Calculated properties

## an extra Ni atom in amorphous silicon oxycarbide with 9% C and no H, charge +2, Fermi level at mid-gap, mean over cells' lowest sites
PBEsol on r2SCAN geometries results
remark: not checked against measurements; the glass is a bond-switching model
solution energy (against bulk Ni): 4.87 eV
solution energy (against a free Ni atom): -0.59 eV

## a-HfO2 (6.7 OH/nm²), band of the O-H stretch of weakly hydrogen-bonded OH bonded to two Hf (the higher in wavenumber of 2 such; 2 modes per cell) at the reacting site before the step O-H* + O-HfCl3* → (O)2HfCl2* + HCl (earlier: HfCl4 binds at O-H and loses Cl as HCl), simulation cell of 1.2 nm²
r2SCAN+rVV10 results
remark: such values missed their lab check in r2SCAN+rVV10; one small patch, and a learned potential made the glass
harmonic wavenumber of the band's lowest mode: 3732 cm-1
harmonic wavenumber of the band's highest mode: 3750 cm-1
harmonic wavenumber (as seen by a field normal to the surface): 3749 cm-1

## low-density non-crystalline InGaZnO4 (mass density 4.75 g/cm³), mean spectrum of 64 random O atoms, defects: none, broadening: 1 eV, energy calibration: ZnO peak (expt.)
r2SCAN with a full core hole results
remark: not checked against measurements; a learned potential made the glass
peak cross-section of the O K-edge absorption (the only peak): 0.91 Mb

## interstitial O in amorphous Ga-Zn-O with an Ga/Zn atomic ratio of 5/1
r2SCAN meta-GGA results
remark: a learned potential made the glass; not checked against measurements; a lower hop is often missed
standard deviation over sites of the lowest single-hop barrier (charge -2, the spare oxide ion moves on): 0.24 eV

## amorphous In-Ga-Zn oxide (In:Ga:Zn = 3:1:1), Zn atom (neighbours O at 1.94, 1.97, 2.05 and 2.49 Å; H at 1.73 Å; nearest metal Ga at 2.87 Å; 1.73 Å from the defect) at an O vacancy holding two H (charge 0; as two H on metals; the missing O was bonded to 2 In and 1 Ga; nearest metals In at 1.8 Å, Ga at 2.0 Å, In at 2.9 Å, Zn at 3.1 Å and In at 3.3 Å)
r2SCAN meta-GGA results
remark: not checked against measurements; a learned potential made the glass; includes a lasting rearrangement of the glass; with the core hole its sign may differ
initial-state Zn 1s binding-energy shift (relative to its element's mean in the defect-free film): 0.38 eV
initial-state Zn 1s binding-energy shift (relative to the same atom without the defect): 0.06 eV

## non-crystalline In-Zn oxide of metal composition In:Zn = 5:1, O atom (bonded to 3 In and 1 Zn at 1.89 to 2.23 Å), undefected host, quenched structure no. 5
LAK on r2SCAN geometries results
remark: such values missed their lab check; a learned potential made the glass
quadrupole coupling C_Q of ¹⁷O: -1.84 MHz

## cubic calcium fluoride, calcium-vacancy-assisted migration of calcium-site aluminum, path: the lowest for long-range travel, charge -1
DFT (PBEsol) results
remark: not checked against measurements
migration barrier: 1.46 eV

## α-quartz SiO2(0001) with 9.7 geminal silanols per nm², etch step (*O)SiF3 + HF(g) + HF(g) → *OH + HF(g) + SiF4(g) (HF breaking the last Si-O back bond, with a second HF as the proton's relay; once the site has reacted with 1 HF), 1.44 nm² cell
RPBE//r2SCAN+rVV10 results
remark: r2SCAN+rVV10 missed its lab check on barriers; a higher saddle may lie on the way; other bonds change too; the saddle covers only a later part of the step; the saddle covers only part of the step
reverse barrier (from the adsorbed products): 0.95 eV

## V_Si(H)_2 complex in the near-interface region of HfO2 on Si(001), 3.1 Å deep in Si, interface 1, top HfO2/Si(001) interface
HSE06 hybrid DFT results
remark: one site in one model; the passivant doesn't stay bonded at the defect; its depth differs with its charge
net spin moment (charge state +2): 0.00 μB

## hexagonal La2O3 in P-3m1, Zr on La's site next to a vacancy of La, charge -2
r2SCAN meta-GGA results
Bader charge of O (one atom 3.7 Å from the defect's centre, the lower in value of 2 sorts there): -1.43 e
Bader charge of O (one atom 3.7 Å from the defect's centre, the higher in value of 2 sorts there): -1.37 e
Bader charge of O (one atom 3.8 Å from the defect's centre): -1.38 e
Bader charge of O (one atom 4.1 Å from the defect's centre): -1.38 e
Bader charge of O (one atom 4.2 Å from the defect's centre): -1.33 e
Bader charge of La (one atom 4.4 Å from the defect's centre): 2.08 e

## H/Si(111) (initially one H atop each surface Si) with 3.5 × 10¹⁴ cm⁻² of added HF, recoil ejection of H from the surface, PKA: outermost H with 1 H–Si bond to the surface, E_PKA = 4.511 eV, direction: outward normal, cell: 1.15 nm², temperature: 0 K, one trajectory
r2SCAN molecular dynamics results
rise of the H (at 1.87 fs): 0.54 Å
rise of the H (at 4.01 fs): 1.06 Å
rise of the H (at 6.72 fs): 1.56 Å
rise of the H (at 10.25 fs): 2.02 Å
rise of the H (at 16.19 fs): 2.56 Å

## bare TiN(100), one impact of a neutral 25 eV F atom, incident along the normal, aimed at a point 0.1 Å from the highest Ti atom, on a line that passes 0.10 Å from Ti 0.2 Å below the top and 0.10 Å from N 2.2 Å below the top, slab at 0 K
r2SCAN molecular dynamics results
remark: not checked against measurements; one trajectory, not a mean
kinetic energy of the reflected F: 6.71 eV
share of its energy that the reflected F keeps: 26.8 %
exit angle of the reflected F (from the normal): 16 degrees
scattering angle of the reflected F (from its incident direction): 164 degrees

## interstitial H near the interface of Si3N4 on GaN(1-100), 0.0 Å into the GaN from interface 2, bonded to 1 N at charge +1, bonded to 1 Si at charge -1
HISS results
remark: one site in one model; the defect moves or rebonds away from this site; the H stays a proton, with its electrons on the stack's own atoms; its depth differs with its charge; the same calculation in HSE06 missed its lab check
effective correlation energy U (charge 0): -1.02 eV

## bilayer of GaSe-type Ga2SSe (S-Ga-Ga-Se from the bottom) on HfS2 in AbC CbbC stacking, anion positions in capital letters, lowest plane first, strained to remove the lattice mismatch
r2SCAN+rVV10 results
remark: not checked against measurements
energy relative to AbC AccA stacking: 68.93 meV per unit cell
interlayer spacing between the facing atomic planes: 3.701 Å
electrostatic potential step (vacuum above minus below): 313.8 mV

## ordered Hf0.5Zr0.5O2 in Pc, Al_Hf–Si_Hf center, polar orthorhombic phase, Hf and Zr in alternate (001) planes, charge 0, spin 1/2, about C1 symmetry, nucleus: Zr with 7 O at 2.02 to 2.37 Å, 2.15 Å from the atom with the most spin
r2SCAN on HSE06 geometries results
remark: a lower, rearranged state exists
quadrupole coupling eQVzz/h of ⁹¹Zr: 33.8 MHz
net spin on the atom (in its Voronoi cell): -0.009 electrons

## Al0.75Sc0.25N in the flat-layer P6_3/mmc-type hexagonal structure (planarity imposed), cation sites 6.25% occupied by Zr and 2.08% vacant for charge neutrality, in-plane cell vectors of the wurtzite phase's (0001) plane scaled by -3% biaxial strain, one special quasi-random Al32Sc12Zr3N48 cell
DFT-LDA results
remark: the same calculation in HSE06 missed its lab check
calculated band gap (counting any defect levels): 1.6 eV

## second intermediate in the aqueous cleavage of the Si-B bond of SiF3-BH3⁻ (a cluster model of boron-doped silicon) by F⁻, 3 further explicit waters, etchant at 1 mol/L, associative path; at this point: adduct
B3LYP-D4/C-PCM results
remark: continuum solvation is poor at so high a charge
Si-B distance (bond to the leaving group): 2.206 Å
Si-O distance (new bond): 1.649 Å
angle between the new bond and the bond to the leaving group: 127 degrees

## Si2N2O (disilicon dinitride oxide) in Cmc21, Co_Si, charge -2, spin 3/2, about C1 symmetry, nucleus: Si with 1 O at 1.64 Å and 3 N at 1.64 to 1.74 Å, 2.98 Å from the atom with the most spin
DD-PBE0 on HSE06 geometries results
net spin on the atom (in its Voronoi cell): 0.006 electrons

## ferroelectric LN, Cr_i
DD-RSH-CAM results
remark: this charge state isn't settled
distance from the Cr atom to its nearest neighbour, O (charge 0): 1.94 Å

## ordered In0.25Al0.75As in P-43m, Be_Al, atomically ordered alloy
HSE06 + a hydrogenic model with r2SCAN's band mass results
remark: not checked against measurements
transition level above valence band (0/-1): 0.09 eV
transition level below conduction band (0/-1): 2.07 eV

## Ga2O3 in the amorphous phase, O atom (bonded to 3 Ga; 3.37 Å from the defect) at interstitial H (charge -1; as a hydroxyl; nearest metals Ga at 2.5 Å, Ga at 2.6 Å, Ga at 2.9 Å, Ga at 3.2 Å and Ga at 3.2 Å)
LAK on r2SCAN geometries results
remark: such values missed their lab check; a learned potential made the glass; it may ionize in a larger cell; metals trap two of the electrons
quadrupole coupling C_Q of ¹⁷O: 5.29 MHz

## Si0.5Ge0.5(100)(2×1) with two H per dimer (one on each atom), etch step (*Ge)2(*GeH)SiH + HCl(g) → (*Ge)(*GeH)SiHCl + *GeH (HCl breaking the Si-Ge back bond), reacting Si: initial d(Si-H) = 1.49 Å, d(Si-Ge) = 2.38, 2.39, 2.45 Å, 2.38 Å bond broken, 1.22 nm² supercell
rev-vdW-DF2//r2SCAN+rVV10 results
remark: not checked against measurements; one random arrangement of the alloy
adsorption energy before reaction (negative if bound): -0.20 eV
reaction energy (from the separated reactants to the product): 0.00 eV
reaction energy (from the separated reactants to the product, at the best site found): -0.18 eV

## Si2CN4 (silicon carbodiimide nitride) in Aea2, W_Si, μ_W − μ_W(elemental) = -1.76 eV, μ_Si − μ_Si(elemental) = -2.98 eV
r2SCAN with HSE06 band edges results
remark: the host itself is unstable; the chemical potentials are unsure; an unsure finite-size correction; not checked against measurements
formation energy with Fermi level at valence band top (charge -3): 17.64 eV
formation energy with Fermi level at valence band top (charge -4): 23.36 eV

## O vacancy holding one H in amorphous In-Sn oxide (In:Sn = 5:1)
HSE06 (relaxed in HSE06) results
remark: a learned potential made the glass; not checked against measurements; leaves out levels buried in the valence band; some of its traps are shallow in r2SCAN, and may ionise in a larger cell
standard deviation over sites of the filled Kohn-Sham defect level (charge -1): 0.23 eV